Computed values

Crystal  Space group  Case  Functional  γ$_{surf}$ [J m-2]
Ti$_{5}$Si$_{4}$(100) slab  P4$_{1}$2$_{1}$2  top layer Si, then half a layer of Ti and Ti$_{2}$Si  r²SCAN  2.17
La$_{2}$ZnSnO$_{6}$(11$\bar{2}$0) slab  R$\bar{3}$  top layer 2 O, then O  r²SCAN  1.14
thortveitite-type Zn$_{2}$V$_{2}$O$_{7}$(110) slab  -  top layer O, then O and Zn  r²SCAN  0.49
In$_{2}$MoO$_{6}$(100) slab  P4$_{2}$/mnm  top layer O, then 2 O  r²SCAN  0.87
InGeTe2  R-3m  (0001) surface, ending in half a plane of Ge over Te  r2SCAN+rVV10  0.41
Sr$_{2}$B$_{2}$O$_{5}$(211) slab  P2$_{1}$/c  top layer 2 O, then 2 O and Sr$_{2}$B$_{2}$O$_{2}$  r²SCAN  0.58
Ag$_{2}$GeSeS$_{2}$(010) slab  Cmc2$_{1}$  top layer Ag$_{2}$Se, then Ge  r²SCAN  0.24
CaRuZn(011) slab  Imma  top layer half a layer of Zn, then Ca  r²SCAN  1.00